{"formula": "intermediate in the aqueous cleavage of the Si-H bond of Si(SiH3)2F-H (a cluster model of silicon) by OH⁻ with N(CH3)4⁺", "case": "3 further explicit waters, etchant at 1 mol/L, its parts already together, associative path; at this point: adduct", "xc": "ωB97M-V/SMD//B3LYP-D4", "Si-H Wiberg bond order (bond to the leaving group)": 0.93, "partial charge on the central Si from IAO population analysis [e]": 0.71, "intrinsic atomic orbital (IAO) charge of the departing hydrogen [e]": -0.15, "Wiberg bond order of the new Si–O bond": 0.65}
{"formula": "intermediate in the aqueous cleavage of the Si-H bond of Si(SiH3)3-H (a cluster model of silicon) by OH⁻", "case": "6 further explicit waters, etchant at 1 mol/L, associative path; at this point: adduct", "xc": "ωB97M-V/SMD//B3LYP-D4", "Si-H Wiberg bond order (bond to the leaving group)": 0.89, "partial charge on the central Si from IAO population analysis [e]": 0.49, "intrinsic atomic orbital (IAO) charge of the departing hydrogen [e]": -0.16, "Wiberg bond order of the new Si–O bond": 0.49}